DFT results

formula; space group; case; theory; remark; ΔE_sub [eV]
Zr₄GaN₂S; P6̄m2; Zr-site Hf (Hf(Zr)) (site 2 of 2), site fraction 1/16; PBEsol; -; 0.12
2H-molybdenum(IV) selenide; -; Mo-site Ni (Ni(Mo)), site fraction 1/8; r2SCAN+rVV10; doubtful: it includes the strain energy of another functional's geometry; 3.69
orthorhombic cobalt diselenide; Pnnm; Co-site Mg (Mg(Co)), site fraction 1/8; HSE06; doubtful: this method may have relaxed the cell to another structure than the given one; -1.34
MoSTe; P3m1; S-site I (I(S)) (site 1 of 3), site fraction 1/12; r2SCAN+D3(BJ); -; 1.62
Pt5InBi; P4/mmm; Sn substituting for Bi, 1 in 4; PET-MAD-S 1.6 (machine-learned potential); -; -0.92
In₅Al; Fmmm; Al-site Ge (Ge(Al)), site fraction 1/4; r2SCAN; doubtful: the cells may differ in a second way, such as a distortion that only some of them made, so their differences needn't come from the stated change; 0.22
BaAgSb; P6₃/mmc; Ag-site Ni (Ni(Ag)), site fraction 1/8; SevenNet-l3i5 (machine-learned potential); -; 0.55
Rb2LaBiSe4; P2/m; Ge substituting for Bi, 1 in 4; r2SCAN+D3(BJ)-ATM; doubtful: it includes the strain energy of another functional's geometry; 1.82